Computed values

crystal; space group; case; functional; result; experimental value
wurtzite AlN; P63mc; -1% uniaxial strain along [0001]; DFT (PBE); average strain perpendicular to the loading direction 0.202 %; -
LaGaGe; P-6m2, no. 187; -; DFT (PBE); atomic volume 23.7 Å3/atom; -
InScAlAs3; Imm2; -; DFT (PBEsol); electron effective mass m* 0.15 m₀; -
CaHfMoO6; P312, no. 149; -; DFT (PBEsol); electron effective mass m* 1.66 m₀; -
Cs3YBr6; Fm-3m, no. 225; at p = 1.5 GPa; r2SCAN meta-GGA; "unit-cell edge length a 11.96 Å; crystal density 3.751 g cm⁻³; mean NN distance 3.089 Å; minimum first-shell distance around Cs 3.243 Å; d_max from Cs to its first coordination shell 4.237 Å; (V − V0)/V0 -8.358 %"; -
manganese diselenide; Pa-3, no. 205; -; HSE06 hybrid DFT; net magnetization 0.34 Bohr magnetons per atom; MnSe2 (P-3m1): saturation moment per atom 1.3 μB (monolayer, film, approximate, MBE-grown on GaSe-seeded GaAs)
VCrH; Cm; +4.5% biaxial strain in the (001) plane, other dimensions held; WC; calculated band-gap energy 0.00 eV; -
InGa5Te6; -; nanosheet, in-plane εxx = εyy = -2.4%; CHGNet 0.3.0+D3(BJ) (machine-learned potential); "E_strained − E_unstrained 2.920 meV/atom; mean in-plane stress (σxx + σyy)/2 (negative in compression) -0.524 N/m"; -
CuSnO2; P4mm; -; PBE+D3(BJ); formation enthalpy -0.82 eV/atom; -
BiSbSe3; -; nanosheet, uniaxially strained by -1% along a shortest lattice vector; HSE06@PBE; calculated band-gap energy 1.13 eV; -
Li3Cr2Zn3; P4mm, no. 99; +1.5% biaxial strain parallel to (001); DFT (PBE); net magnetization 0.95 Bohr magnetons per atom; -
LaYSc2O6; R32, no. 155; -; vdW-DF-C09; electron effective mass m* 0.85 m₀; -
CoB; Cmcm; +2.4% uniaxial strain along [100], other dimensions held; DFT (PBE); "density of states at the Fermi level 0.370 states/eV per atom; average Fermi velocity 3.034 10⁵ m/s; E_strained − E_unstrained 5.482 meV/atom; axial stress under uniaxial loading (tensile positive) 9.161 GPa"; -
Pb2BiTaO6; P4/mmm, no. 123; at p = 9 GPa; r2SCAN meta-GGA; calculated band-gap energy 0.00 eV; -
ordered GeS0.5Se0.5; -; nanosheet; DFT (PBE); lowest optical phonon frequency at Γ (imaginary shown as negative) 76.68 1/cm; -
HfSiC2; P63mc, no. 186; +0.5% biaxial strain parallel to (10-10); SevenNet-0 (machine-learned potential); atomic volume 12.9 Å3/atom; -